hafnium oxide, (101)-oriented film, ≈9-Å-thick layer by DFT (PBE) → EA 2.65 eV
wurtzite aluminum phosphide (#186), (11-20) slab, 13.5 Å thick layer by DFT-LDA → EA 4.25 eV
AuPS4 (I-4), (100) surface, 13.1 Å film by HSEsol → EA 5.28 eV
ordered NbAs0.5P0.5 (#44), (010) slab, 3.4 Å thick layer by DFT (PBE) → EA 4.79 eV
boron nitride (#187), nanosheet, 3 monolayers by rev-vdW-DF2 → EA 1.53 eV; vs measured: BN (cubic, F-43m): electron affinity -0.3 eV
MoV2WO10 (#81), nanosheet, 1 layer thick by DFT (PBE) → EA 5.46 eV
Na3HF2 (#12), (001) slab, 12.7 Å thick layer by DFT (PBE) → EA 0.77 eV
ordered Mg0.5Cd0.5Te (#156), (11-20) slab, 9.1 Å thick layer by DFT (PBE) → EA 3.43 eV
BeGePAs (#160), (11-20) slab, 7.5 Å thick layer by DFT (PBEsol) → EA 4.85 eV
sodium antimonite (#15), (001) slab, 6.6 Å thick layer by DFT (PBEsol) → EA 3.24 eV
ordered Sn0.5Si0.5O2 (#65), (010) slab, 9.7 Å thick layer by HSE06@PBE → EA 5.26 eV
Ge2Sb2Se5 (#164), nanosheet, 2 monolayers by rev-vdW-DF2 → EA 4.90 eV
wolframite InTaO4 (P2/c), (001) surface, 7.8 Å film by DFT (r2SCAN) → EA 3.69 eV
RbAgHfTe3 (P21/m), (010) surface, 12.5 Å film by DFT (PBE) → EA 3.50 eV
CdSiO3 (C2/m), (100) surface, 6.7 Å film by DFT (PBE) → EA 4.68 eV
ZrHf2S6, nanosheet by HSEsol → EA 4.99 eV
KCdSb (P4/nmm), (100) surface, 9.6 Å film by RPBE → EA 2.38 eV
tellurium dioxide, (001)-oriented film, thickness ≈ 9 Å, Si substituted for the outermost Te by DFT (PBEsol) → EA 3.14 eV
GeSi3 (P3m1), (11-20) surface, 5.8 Å film, hydrogen-capped by DFT (PBEsol) → EA 3.05 eV
ordered In0.5Ga0.5As (#5), (100) slab, 8.4 Å thick layer by DFT (PBEsol) → EA 3.93 eV
WMoS2O2, sheet by hybrid DFT (HSE06) → EA 4.24 eV
Zn2MgO3, (010)-oriented film, approx. thickness: 15 Å, orientation: {110} (parent cubic basis), substitution: Cd for outermost Zn by DFT (PBE) → EA 4.40 eV
lithium tetrafluoroaluminate, (110)-oriented film, thickness ≈ 9 Å, Br substituted for the outermost F by DFT (PBEsol) → EA 2.82 eV
ordered Ga0.5Al0.5N (#26), (010) slab, 5.4 Å thick layer by DFT (PBEsol) → EA 3.54 eV
hexagonal gadolinium chloride, (0001) slab, 8.1 Å thick layer by DFT (r2SCAN) → EA 4.44 eV
In4AlGaAs6 (Cm), (010) surface, 12.6 Å film by DFT (PBEsol) → EA 4.16 eV
Sr3As4 (#43), (010) slab, 8.9 Å thick layer by DFT (PBEsol) → EA 2.68 eV
In4NP2As (#160), (11-20) slab, 8.2 Å thick layer by DFT (PBE) → EA 4.44 eV
K2PtCl6-type rubidium hexachlorotitanate, (111) slab, 17.7 Å thick layer by SCAN → EA 4.55 eV
Hf4ZrS10 (C2/m), sheet, 1 layer by r2SCAN+rVV10 → EA 5.20 eV
alpha-Ga2O3 (R-3c), (0001) surface, 4.5 Å film by PBE+D3 → EA 3.80 eV; vs measured: Ga2O3 (C2/m): electron affinity 4 eV (approximate)
cinnabar-type mercury selenide (#152), (10-10) slab, 6.2 Å thick layer by DFT (r2SCAN) → EA 4.44 eV